Calculated properties

PBE0-D3(BJ)//ωB97X-D3(BJ) gives the gas-phase dissociative electron attachment e⁻ + PtMe3 → PtMe2 + CH3⁻ (remark: not checked against measurements) a thermochemical threshold energy at 0 K of 1.38 eV. B2GP-PLYP-D3(BJ)//ωB97X-D3(BJ) predicts that the gas-phase dissociative ionization e⁻ + GeH(CF3) → GeH + CF3⁺ + 2 e⁻ (remark: not checked against measurements) has a thermochemical threshold energy at 0 K of 11.72 eV. B2GP-PLYP-D3(BJ)//ωB97X-D3(BJ) gives the gas-phase dissociative ionization e⁻ + BMe(OH) → BMe⁺ + OH + 2 e⁻ (remark: not checked against measurements) a thermochemical threshold energy at 0 K of 13.85 eV. PBE0-D3(BJ)//ωB97X-D3(BJ) gives the gas-phase dissociative ionization e⁻ + MoCpF → MoCp + F⁺ + 2 e⁻ (remark: not checked against measurements) a thermochemical threshold energy at 0 K of 23.81 eV. B2GP-PLYP-D3(BJ)//ωB97X-D3(BJ) gives the gas-phase dissociative ionization e⁻ + SiHI2 → SiI2 + H⁺ + 2 e⁻ (remark: not checked against measurements) a thermochemical threshold energy at 0 K of 15.66 eV. CCSD(T)//ωB97X-D3(BJ) predicts that the gas-phase dissociative ionization e⁻ + TiMeCl3 → TiCl3⁺ + CH3 + 2 e⁻ (remark: not checked against measurements; some of this molecule's thresholds have a large triples correction) has a thermochemical threshold energy at 0 K of 11.22 eV. B2GP-PLYP-D3(BJ)//ωB97X-D3(BJ) predicts that the gas-phase dissociative electron attachment e⁻ + InMe2(OH) → InMe2⁻ + OH (remark: not checked against measurements) has a thermochemical threshold energy at 0 K of 2.74 eV. B2GP-PLYP-D3(BJ)//ωB97X-D3(BJ) predicts that the gas-phase dissociative electron attachment e⁻ + ZrCl3(OEt) → ZrCl2(OEt) + Cl⁻ (remark: not checked against measurements) has a thermochemical threshold energy at 0 K of 1.54 eV. r2SCAN-D4//ωB97X-D3(BJ) predicts that the gas-phase dissociative electron attachment e⁻ + BrF2 → BrF + F⁻ (remark: not checked against measurements) has a thermochemical threshold energy at 0 K of -1.57 eV. B2GP-PLYP-D3(BJ)//ωB97X-D3(BJ) predicts that the gas-phase dissociative electron attachment e⁻ + AlH2(SiMe3) → AlH2⁻ + SiMe3 (remark: not checked against measurements) has a thermochemical threshold energy at 0 K of 1.95 eV. ωB97M-V//ωB97X-D3(BJ) gives the gas-phase dissociative electron attachment e⁻ + SnMe2I2 → SnMe2I + I⁻ (remark: not checked against measurements) a thermochemical threshold energy at 0 K of -0.19 eV. PBE0-D3(BJ)//ωB97X-D3(BJ) predicts that the gas-phase dissociative ionization e⁻ + HfCl4(py) → HfCl3(py)⁺ + Cl + 2 e⁻ (py: pyridine) (remark: not checked against measurements) has a thermochemical threshold energy at 0 K of 10.28 eV. r2SCAN-D4//ωB97X-D3(BJ) gives the reaction IrOBr2(g) + e⁻ → IrBr2⁻(g) + O(g) (remark: not checked against measurements; includes a large, rough spin-orbit shift) a thermochemical threshold energy at 0 K of 1.73 eV. ωB97M-V//ωB97X-D3(BJ) gives the gas-phase dissociative ionization e⁻ + MgCl(OMe) → Mg(OMe) + Cl⁺ + 2 e⁻ (remark: not checked against measurements) a thermochemical threshold energy at 0 K of 17.86 eV. PBE0-D3(BJ)//ωB97X-D3(BJ) predicts that the gas-phase dissociative electron attachment e⁻ + Ti(SiH3)(OMe)3 → Ti(SiH3)(OMe)2 + OCH3⁻ (remark: not checked against measurements) has a thermochemical threshold energy at 0 K of 2.82 eV. B2GP-PLYP-D3(BJ)//ωB97X-D3(BJ) gives the dissociation of an isolated SOCl molecule into SCl and O⁻ upon capture of a free electron (remark: not checked against measurements) a thermochemical threshold energy at 0 K of 3.32 eV. ωB97M-V//ωB97X-D3(BJ) predicts that the reaction NbFCl4(g) + e⁻ → NbFCl3⁻(g) + Cl(g) (remark: not checked against measurements) has a thermochemical threshold energy at 0 K of 0.51 eV. r2SCAN-D4//ωB97X-D3(BJ) predicts that the electron-induced loss of a singly charged chlorine cation from gas-phase ZrCl2(OH) leaving neutral ZrCl(OH) and 2 free electrons (remark: not checked against measurements; a ground state's spin is unsure) has a thermochemical threshold energy at 0 K of 18.39 eV. r2SCAN-D4//ωB97X-D3(BJ) gives the gas-phase ion-pair formation e⁻ + WCp(CO)(NO) → WCp(NO)⁻ + CO⁺ + e⁻ (remark: not checked against measurements; a ground state's spin is unsure) a thermochemical threshold energy at 0 K of 15.20 eV. r2SCAN-D4//ωB97X-D3(BJ) predicts that the gas-phase dissociative electron attachment e⁻ + SiCl3(NHMe) → SiCl3⁻ + NHMe (remark: not checked against measurements) has a thermochemical threshold energy at 0 K of 1.39 eV. PBE0-D3(BJ)//ωB97X-D3(BJ) predicts that the gas-phase ion-pair formation e⁻ + SiCl3(dmp) → SiCl3⁻ + dmp⁺ (rearranged) + e⁻ (dmp: 3-dimethylaminopropyl) (remark: not checked against measurements) has a thermochemical threshold energy at 0 K of 6.02 eV. PBE0-D3(BJ)//ωB97X-D3(BJ) gives the fragmentation of an isolated Sc(NH2)2 molecule into Sc(NH2)⁻ and NH2 upon electron attachment (remark: not checked against measurements) a thermochemical threshold energy at 0 K of 3.39 eV. ωB97M-V//ωB97X-D3(BJ) predicts that the OH⁻ + GeCl(OH)2 fragmentation channel in DEA to gaseous GeCl(OH)3 (remark: not checked against measurements) has a thermochemical threshold energy at 0 K of 2.59 eV. ωB97M-V//ωB97X-D3(BJ) predicts that the gas-phase dissociative electron attachment e⁻ + EtCOOH → CH3CH2CO2 + H⁻ (parent molecule: propionic acid) (remark: not checked against measurements) has a thermochemical threshold energy at 0 K of 3.93 eV. B2GP-PLYP-D3(BJ)//ωB97X-D3(BJ) gives the gas-phase dissociative electron attachment e⁻ + YH(vinyl)2 → YH(vinyl)⁻ + C2H3 (remark: not checked against measurements) a thermochemical threshold energy at 0 K of 2.80 eV. B2GP-PLYP-D3(BJ)//ωB97X-D3(BJ) predicts that the gas-phase ion-pair formation e⁻ + Rh(hfac) → Rh⁺ + hfac⁻ + e⁻ (hfac: hexafluoroacetylacetonato) (remark: not checked against measurements; a ground state's spin is unsure; an atom's spin-orbit lowering may be too small) has a thermochemical threshold energy at 0 K of 7.11 eV. PBE0-D3(BJ)//ωB97X-D3(BJ) predicts that the gas-phase dissociative ionization e⁻ + Mo(PhEt)(CO) → Mo(PhEt) + CO⁺ + 2 e⁻ (PhEt: ethylbenzene) (remark: not checked against measurements) has a thermochemical threshold energy at 0 K of 16.20 eV. CCSD(T)//ωB97X-D3(BJ) gives the gas-phase dissociative electron attachment e⁻ + WO(OMe) → WO + OCH3⁻ (remark: not checked against measurements; a ground state's spin is unsure) a thermochemical threshold energy at 0 K of 2.79 eV. r2SCAN-D4//ωB97X-D3(BJ) gives the gas-phase ion-pair formation e⁻ + SnCl2(NEt2) → SnCl(NEt2)⁺ + Cl⁻ + e⁻ (remark: not checked against measurements) a thermochemical threshold energy at 0 K of 6.36 eV. ωB97M-V//ωB97X-D3(BJ) gives O2CH⁻ formation via Mg atom loss upon electron attachment to gas-phase Mg(O2CH) (remark: not checked against measurements) a thermochemical threshold energy at 0 K of 0.03 eV. r2SCAN-D4//ωB97X-D3(BJ) gives the gas-phase dissociative ionization e⁻ + MoCl4(NCMe)2 → MoCl3(NCMe)2 + Cl⁺ + 2 e⁻ (NCMe: acetonitrile) (remark: not checked against measurements) a thermochemical threshold energy at 0 K of 16.11 eV. ωB97M-V//ωB97X-D3(BJ) predicts that the gas-phase ion-pair formation e⁻ + MoMeF3 → MoMeF2⁺ + F⁻ + e⁻ (remark: not checked against measurements) has a thermochemical threshold energy at 0 K of 10.21 eV.